DFT results

BLYP gives spinel NiIn2O4 (treated as non-magnetic) (remark: doubtful: it includes the strain energy of another functional's geometry) an energy relative to the ferromagnetic start of 656.6 meV per Ni atom.